As measured, LiIO3 (P63) has a piezoelectric coefficient e15 of 0.85 C/m² (point group 6, single crystal) and a piezoelectric coefficient e33 of 1.03 C/m² (point group 6, single crystal). Calculations on hexagonal lithium iodate with DFT-r2SCAN (remark: signs depend on the cell's orientation) yield a piezo constant e14 of 0.03 C m⁻², a piezo constant e15 of 0.99 C m⁻², a piezo constant e31 of 0.82 C m⁻² and a piezo constant e33 of 1.08 C m⁻². Calculations on tetragonal sodium octafluoroprotactinate(V) (Na₃PaF₈) [I4/mmm] with DFT-r2SCAN yield an average self-force constant of Na of 47 N/m, an average self-force constant of Pa of 561 N/m and an average self-force constant of F of 104 N/m. Calculations on monoclinic potassium neodymium tungstate (KNdW₂O₈) [C2/m] (calculated at 600 K) with DFT-r2SCAN yield a lattice thermal conductivity κL of an individual 100 nm crystallite along the a axis of 1.5 W/m·K, a b-axis lattice thermal conductivity of a single 100 nm grain of 1.3 W/m·K and a lattice thermal conductivity along the c axis within a single 100 nm grain of 1.5 W/m·K. Calculations on orthorhombic CoCrFeO₄ [Imma] (calculated at 600 K) with r²SCAN+U yield a lattice heat conductivity of 12 W/m·K, an isotopically pure κph of 12 W/m·K, a lattice contribution to the thermal conductivity with 100 nm grains of 7.5 W/m·K, a thermal diffusivity of the lattice of 3.4 mm²/s, a constant-volume heat capacity of 3.68 MJ/(m³ K) and a Cv-weighted anharmonic phonon linewidth as % of frequency of 1.9. Calculations on Dy2TiO5 [Pnma] with DFT-r2SCAN yield a Dy root mean square displacement (1D RMSD) at 298 K of 0.063 Å, a Ti root mean square displacement (1D RMSD) at 298 K of 0.059 Å and an O root mean square displacement (1D RMSD) at 298 K of 0.077 Å. With DFT-r2SCAN, we obtain for hexagonal monocalcium aluminate (CaAl₂O₄) [P6₃] a stiffness matrix element C11 of 176 GPa, a stiffness matrix element C12 of 83.8 GPa, a stiffness matrix element C13 of 40.2 GPa, a stiffness matrix element C33 of 116 GPa and a stiffness matrix element C44 of 43.0 GPa. Calculations on hexagonal zinc(II) sulfide (ZnS) [P6₃mc] (calculated at 300 K) with DFT-r2SCAN yield a phonon frequency at which cumulative κ_lat reaches 50% of the total of 62 cm⁻¹ and a phonon frequency at which cumulative κ_lat reaches 90% of the total of 107 cm⁻¹. Calculations on n-type conduction in monoclinic bismuth zinc titanate (Bi₂ZnTiO₆) [Cm] with HSE06 + SOC yield a peak relaxation-time-normalized power factor at 600 K with S at least 100 μV K⁻¹ in absolute value of 8.5 ×10¹⁰ W/(m K² s) and a peak relaxation-time-normalized power factor at 900 K with S at least 100 μV K⁻¹ in absolute value of 18 ×10¹⁰ W/(m K² s).